near-interfacial N_i defect in the SiO2-on-Si(001) structure (model #2), interface 1, 1.3 Å deep in Si, 3 bonded Si neighbours when charged +1, 3 when charged -1 by TASK (remark: one site in one model; includes a wider rearrangement of the stack; the defect moves or rebonds away from this site; the same calculation in HSE06 missed its lab check) → effective correlation energy U for defect charge q = 0 -0.02 eV
Sc2Al (space group P63/mmc), randomly placed Al vacancies, 5.9 per 100 lattice sites, or 18% of the Al sites by DFT (PBEsol) (remark: many defects may have changed form on relaxing) → electronic density of states at the Fermi energy, N(E_F) 1.3 states/(eV atom)
monoclinic ZrO2, Cl_O–La_Zr pair, charge -1, spin 1/2, on the O site with 3 Zr at a mean 2.09 Å, about C1 symmetry, nucleus: Cl with 2 Zr at 2.46 to 2.49 Å, 2 O at 2.60 to 2.67 Å and 1 La at 2.78 Å, part of the defect, 2.49 Å from the atom with the most spin by r2SCAN on HSE06 geometries (remark: the sign means little, as η is near 1) → ³⁵Cl NQCC -11.5 MHz
bilayer of PtSSe (Se-Pt-S from the bottom) on PtSSe (S-Pt-Se from the bottom) in AbC AbC stacking, site order: bottom to top, uppercase = anion by rev-vdW-DF2 (remark: not checked against measurements; sensitive to the choice of valence shells) → interlayer spacing d (between the facing atomic planes) 2.828 angstrom
monoclinic P21/c Hf0.5Zr0.5O2 with 12.5% cation-site La doping and 3.12% of O sites vacant for charge compensation, on a (111) polar-phase template at +2% epitaxial strain, in its own energetically favored orientation, one Hf14Zr14La4O62 quasirandom configuration by r2SCAN+rVV10 (remark: not checked against measurements; the polar phase is strongly distorted) → energy referenced to the polar Pca21 film 16.4 meV per formula unit
layered hexagonal (held flat) AlN with Y on 8.33% of the cation sites, clamped to the wurtzite phase's (0001) plane at -2% biaxial strain, one quasi-random Al44Y4N48 cell by r2SCAN meta-GGA (remark: not checked against measurements) → energy relative to the wurtzite film 567.0 meV per formula unit
splitting of surface-bound CH2CO into surface-bound CH2C and one oxygen adatom on the nickel/silicon-terminated (010) face of NiSi (b the shortest axis, c the longest) by optB88-vdW//rev-vdW-DF2 (remark: not checked against measurements) → reaction energy at infinite separation of the adsorbed species -0.91 eV
beta-Si3N4 (space group P63/m, no. 176), Mg_Si–O_i pair, charge -1, spin 1/2, about Cs symmetry, nucleus: Si with 4 N at 1.72 to 1.75 Å, 2.76 Å from the atom with the most spin by HSE06 hybrid DFT (remark: the isotropic part lacks core polarization) → isotropic hyperfine interaction with the ²⁹Si nucleus 1.72 MHz, axial component b of the ²⁹Si hyperfine tensor (A∥ = a + 2b) -0.57 MHz